zinc-blende Si<sub>0.5</sub>Ge<sub>0.5</sub>, Zn<sub>Si</sub>, ordered alloy, near-C3v defect with charge q = 0 and electron spin S = 1 by DD-PBE0 on HSE06 geometries (remark: probably depends on the cell's size) -> total germanium spin population 1.09 electrons, total silicon spin population 0.77 electrons, total zinc spin population 0.13 electrons